First-principles data

Within r2SCAN+rVV10, HfTiSe3 in C2/m is found to have a volume of 22.2 Å³/atom.